r2SCAN meta-GGA run on TaWCo9Cu (space group R3m) finished: elastic stiffness c13 = 135.0 GPa, elastic stiffness c33 = 401.2 GPa, elastic stiffness c44 = 89.93 GPa, max. atomic spin moment ms = 1.628 Bohr magnetons, Poisson's ratio (Voigt–Reuss–Hill average) = 0.321, polycrystalline longitudinal sound velocity = 5.588 km s⁻¹